Within transition-state theory on HSE06-D3(BJ)//r2SCAN+rVV10, the reaction Ru(C6H6)(chd) → Ru(C6H6)* + chd (Ru(C6H6)(chd) = (benzene)(1,3-cyclohexadiene)ruthenium) at a full inhibitor layer of acetic acid (bound by AcOH + NH2* → C2H3O2* + NH3; 4.3 per nm²), less one molecule per cell, on non-crystalline Si₃N₄ with 4.3 surface NH₂ and 4.3 surface NH per square nanometer (10 Pa gas pressure, 1.16 nm² cell) (remark: not checked against measurements; from a constrained structure, not a true saddle; its edge-sharing tetrahedra may be unusually reactive; one patch of a glass that a learned potential made; the constraint may raise the top; the slab has a lower form; with estimated vibrations) is found to have a common logarithm of the net per-site reaction rate in s⁻¹ at 150 °C, competition from other reactions ignored of -33.1, a common logarithm of the net per-site reaction rate in s⁻¹ at 250 °C, competition from other reactions ignored of -26.9 and a common logarithm of the net per-site reaction rate in s⁻¹ at 350 °C, competition from other reactions ignored of -22.7.

The reaction O-H* + MoO2Cl2 → O-MoO2Cl* + HCl at a full inhibitor layer of 1,2,4-triazole (bound by triazole + OH* → C2H2N3* + H2O; 3.4 per nm²), less one molecule per cell, on amorphous SiO₂ film surface with an areal OH density of 4.1/nm² (10 Pa gas pressure, 1.45 nm² cell) was studied in transition-state theory on rev-vdW-DF2//r2SCAN+rVV10 (remark: not checked against measurements; one patch of a glass that a learned potential made; the slab has a lower form; with estimated vibrations), where its common logarithm of the net per-site reaction rate in s⁻¹ at 250 °C, competition from other reactions ignored equals 0.0, its common logarithm of the net per-site reaction rate in s⁻¹ at 400 °C, competition from other reactions ignored equals -0.1 and its common logarithm of the net per-site reaction rate in s⁻¹ at 550 °C, competition from other reactions ignored equals -0.1.

Within transition-state theory on ωB97M-V//r2SCAN+rVV10, the reaction O-H* + Ru(tmm)(CO)3 → O-Ru(CO)3(tmm·H)* (Ru(tmm)(CO)3 = tricarbonyl(trimethylenemethane)ruthenium) at a full inhibitor layer of acetylacetone (enol) (bound by Hacac + OH* → C5H7O2* + H2O; 3.3 per nm²) on amorphous HfO₂ film surface with an areal OH density of 6.7/nm² (10 Pa gas pressure, 1.19 nm² cell) (remark: not checked against measurements; a higher saddle may lie on the way; a surface atom is drawn up, over an unknown barrier; an unconfirmed saddle; one patch of a glass that a learned potential made; the product can fall back, so it assumes a further step that takes 1 s; with estimated vibrations) is found to have a common logarithm of the net per-site reaction rate in s⁻¹ at 150 °C, competition from other reactions ignored of -41.9, a common logarithm of the net per-site reaction rate in s⁻¹ at 250 °C, competition from other reactions ignored of -36.7 and a common logarithm of the net per-site reaction rate in s⁻¹ at 350 °C, competition from other reactions ignored of -33.1.

Within transition-state theory on r2SCAN+rVV10, the reaction [C4H9S]* + Ru(C6H6)(chd) → [C4H9S]Ru(C6H6)* + chd (Ru(C6H6)(chd) = (benzene)(1,3-cyclohexadiene)ruthenium) at a full inhibitor layer of butanethiol (bound by BuSH → C4H9S* + ½ H2; 5.7 per nm²), less one molecule per cell, on clean Ru(0001) surface (10 Pa gas pressure, 1.57 nm² cell) (remark: not checked against measurements; from a constrained structure, not a true saddle; the final products' energy is unknown; with estimated vibrations) is found to have a common logarithm of the net per-site reaction rate in s⁻¹ at 150 °C, competition from other reactions ignored of -39.5, a common logarithm of the net per-site reaction rate in s⁻¹ at 250 °C, competition from other reactions ignored of -32.2 and a common logarithm of the net per-site reaction rate in s⁻¹ at 350 °C, competition from other reactions ignored of -27.2.

The reaction HfCp(NMe2)3 → Hf(C5H5)(NMe2)2* + NMe2* (HfCp(NMe2)3 = (cyclopentadienyl)tris(dimethylamido)hafnium) at a full inhibitor layer of C6H6 (bound by C6H6 → C6H5* + ½ H2; 2.7 per nm²) on clean W(110) surface (10 Pa gas pressure, 1.48 nm² cell) was studied in transition-state theory on optB88-vdW//r2SCAN+rVV10 (remark: not checked against measurements; from a constrained structure, not a true saddle; the final products' energy is unknown; the inhibitors move aside, over an unknown barrier; with estimated vibrations), where its common logarithm of the net per-site reaction rate in s⁻¹ at 150 °C, competition from other reactions ignored equals -30.3, its common logarithm of the net per-site reaction rate in s⁻¹ at 250 °C, competition from other reactions ignored equals -25.8 and its common logarithm of the net per-site reaction rate in s⁻¹ at 350 °C, competition from other reactions ignored equals -22.8.

The reaction O-H* + Mo(PhEt)2 → O-Mo(PhEt)(PhEt·H)* (Mo(PhEt)2 = bis(ethylbenzene)molybdenum) at a full inhibitor layer of butylphosphonic acid (bound by BuPO3H2 + OH* → PC4H10O3* + H2O; 5.4 per nm²) on amorphous Al₂O₃ film surface with an areal OH density of 7.2/nm² (10 Pa gas pressure, 1.11 nm² cell) was studied in transition-state theory on HSE06-D3(BJ)//r2SCAN+rVV10 (remark: not checked against measurements; a surface atom is drawn up, over an unknown barrier; crowded by its periodic images; from a constrained structure, not a true saddle; one patch of a glass that a learned potential made; the final products' energy is unknown; the reference layer relaxed to a lower form; the slab has a lower form; with estimated vibrations), where its common logarithm of the net per-site reaction rate in s⁻¹ at 150 °C, competition from other reactions ignored equals -186.8, its common logarithm of the net per-site reaction rate in s⁻¹ at 250 °C, competition from other reactions ignored equals -151.5 and its common logarithm of the net per-site reaction rate in s⁻¹ at 350 °C, competition from other reactions ignored equals -127.6.

The reaction HfCl4 → HfCl3* + Cl* at a full inhibitor layer of aniline (bound by aniline → C6H6N* + ½ H2; 3.9 per nm²), less one molecule per cell, on clean Cu(100) surface (10 Pa gas pressure, 1.01 nm² cell) was studied in transition-state theory on rev-vdW-DF2//r2SCAN+rVV10 (remark: not checked against measurements; the product can fall back, so it assumes a further step that takes 1 s; with estimated vibrations), where its common logarithm of the net per-site reaction rate in s⁻¹ at 150 °C, competition from other reactions ignored equals -5.9, its common logarithm of the net per-site reaction rate in s⁻¹ at 250 °C, competition from other reactions ignored equals -4.6 and its common logarithm of the net per-site reaction rate in s⁻¹ at 350 °C, competition from other reactions ignored equals -4.6.

Within transition-state theory on optB88-vdW//r2SCAN+rVV10, the reaction Et2S2 → C2H5S* + C2H5S* (Et2S2 = diethyl disulfide) on TiN (100), bare (10 Pa gas pressure, 1.16 nm² cell) (remark: r2SCAN+rVV10 missed its lab check on sticking probabilities; an upper limit; no saddle was found) is found to have a common logarithm of the net per-site reaction rate in s⁻¹ at 150 °C, competition from other reactions ignored of 4.4, a common logarithm of the net per-site reaction rate in s⁻¹ at 250 °C, competition from other reactions ignored of 4.3, a common logarithm of the net per-site reaction rate in s⁻¹ at 350 °C, competition from other reactions ignored of 4.3 and a common logarithm of the net per-site reaction rate in s⁻¹ at 450 °C, competition from other reactions ignored of 4.2.

Within transition-state theory on r2SCAN+rVV10, the reaction C6H6N* + H2 → aniline + H* at a full inhibitor layer of aniline (bound by aniline → C6H6N* + ½ H2; 2.6 per nm²) on bare Mo(110) (1.54 nm² cell, gas at 10 Pa) (remark: this method missed its lab check on layers' densities and losses; a higher saddle may lie on the way; the loss may only thin the layer) is found to have a common logarithm of the net per-site reaction rate in s⁻¹ at 150 °C, competition from other reactions ignored of -22.2, a common logarithm of the net per-site reaction rate in s⁻¹ at 250 °C, competition from other reactions ignored of -16.2, a common logarithm of the net per-site reaction rate in s⁻¹ at 350 °C, competition from other reactions ignored of -12.3 and a common logarithm of the net per-site reaction rate in s⁻¹ at 450 °C, competition from other reactions ignored of -9.4.